DFT results

| compound | space group | case | method | calculated band gap [eV] | observed |
|---|---|---|---|---|---|
| KBiHf2O6 | Amm2 | +4.5% biaxial strain in the (001) plane | HSE06@PBE | 4.6 | - |
| beta-zinc metaphosphate | - | +1% [100] uniaxial strain | GGA-PBEsol | 4.8 | - |
| VAu<sub>4</sub> | I4/m, no. 87 | +2.4% biaxial strain in (110), no Poisson relaxation | GGA-PBEsol | 0.0 | - |
| ZB indium phosphide | - | (110)-plane biaxial strain: +2.4% | GW (G₀W₀@PBE) | 0.6 | unstrained InP (sphalerite, F-43m): band gap 1.35 eV (at Γ) |